First-principles data

* ordered BiAsSe2Te0.5S0.5 in P2/m, No. 10: rev-vdW-DF2 mixing energy relative to BiAsSe2Te and BiAsSe2S in the R-3m structure 16.35 meV atom⁻¹
* ordered BiAsSe2Te0.75S0.25 in Pm, No. 6: r2SCAN+D3(BJ) (remark: doubtful: it includes the strain energy of another functional's geometry) mixing energy relative to BiAsSe2Te and BiAsSe2S in the R-3m structure 4.252 meV atom⁻¹